Simulation summary

Ti2CuAl3 in R-3m, No. 166, +0.75% biaxial strain in the (11-20) plane by DFT (LDA) → net magnetic moment μ 0.00 μB/atom
FeRu2Al in R-3m by DFT (r2SCAN) → net magnetic moment μ 0.00 μB/atom
TiNi6Cd in P4/mmm, No. 123 by r²SCAN+rVV10 → net magnetic moment μ 0.17 μB/atom
CrMn2Ni in P4/mmm, +0.75% uniaxial strain along [100] by DFT-PBEsol (remark: doubtful) → net magnetic moment μ 1.05 μB/atom
Cd2Fe3Si in R-3m, +0.8% biaxial strain in the (0001) plane by hybrid DFT (HSE06) → net magnetic moment μ 1.42 μB/atom
CaFeO4 in I-4, No. 82, on the lattice of CaRuO4 by AM05 → net magnetic moment μ 0.00 μB/atom
Ni5Ag in P4/mmm, No. 123, on the lattice of Pd5Ag by hybrid DFT (HSE06) (remark: doubtful: a control may not isolate what it is meant to, or may not be quite as described) → net magnetic moment μ 0.82 μB/atom
V2Mo2SSe7 in P3m1 by rev-vdW-DF2 → net magnetic moment μ 0.14 μB/atom
CuTiF6 in Fm-3m, No. 225 by DFT-PBEsol → net magnetic moment μ 0.12 μB/atom
Sr2K2NiO2S2 in I4/mmm, No. 139, on the lattice of Sr2K2NiO2Se2 by DFT (r2SCAN) → net magnetic moment μ 0.22 μB/atom
NbCo5 in P-62m, on the lattice of MnCo5 by optB88-vdW → net magnetic moment μ 0.51 μB/atom
SrMn2Bi2 in P-3m1, No. 164 by DFT (r2SCAN) (remark: not the ground state) → net magnetic moment μ 1.98 μB/atom
CoCuAl2 in P4/mmm, on the lattice of TiCuAl2 by DFT-PBEsol → net magnetic moment μ 0.10 μB/atom
K2NbRuO6 in P4/mmm by hybrid DFT (HSE06) → net magnetic moment μ 0.30 μB/atom
Ca4CoCuAg2N2 in I4/mmm, No. 139 by BEEF-vdW → net magnetic moment μ 0.14 μB/atom
Mg2LaScMn4Al2 in C222, No. 21 by AM05 → net magnetic moment μ 0.37 μB/atom
FeBe3 in P4/mmm, -1.6% uniaxial strain along [110] by r²SCAN-L (remark: not the ground state; doubtful: it relaxed to a cell whose proportions differ from the given one's by over 8%) → net magnetic moment μ 0.00 μB/atom
ErPdSb in F-43m by DFT-PBEsol (remark: doubtful: the run may have ended in a false, metastable or unconverged electronic or spin state) → net magnetic moment μ 0.90 μB/atom
TaTi2N3 in P6_3mc, No. 186, on the lattice of TaW2N3 by SCAN → net magnetic moment μ 0.18 μB/atom
MnCr2Se4 in P-1 by hybrid DFT (HSE06) → net magnetic moment μ 0.00 μB/atom
TiMoS3Te in P3m1, No. 156, at 4 GPa by r²SCAN+D3(BJ) → net magnetic moment μ 0.13 μB/atom
CoAlGe in P4/nmm, No. 129 by WC → net magnetic moment μ 0.14 μB/atom
TiAgF6 in P-1, No. 2, +1.5% biaxial strain in the (001) plane, other dimensions held by DFT (LDA) → net magnetic moment μ 0.12 μB/atom
Co2Al3 in I4/mmm, No. 139 by AM05+SOC → net magnetic moment μ 0.19 μB/atom